Computed values

Ti2ZnO (Cmcm, no. 63) was studied in PBEsol, where its electronic DOS in a window of about ±0.2 eV centered on the Fermi energy equals 0.720 states/eV per atom.
MgSc2Ir (Fm-3m) was studied in sX-LDA, where its electronic DOS in a window of about ±0.2 eV centered on the Fermi energy equals 0.662 states/eV per atom.
dipalladium silicide (Fm-3m, no. 225) was studied in r²SCAN+SOC, where its electronic DOS in a window of about ±0.2 eV centered on the Fermi energy equals 0.554 states/eV per atom and its average electron speed at the Fermi level equals 5.795 10⁵ m/s.
Within r2SCAN, the (100) surface plane of BaMgPtGe2 (I-4m2, no. 119) (6.6 Å thick film) is found to have an electronic DOS in a window of about ±0.2 eV centered on the Fermi energy of 0.533 states/eV per atom.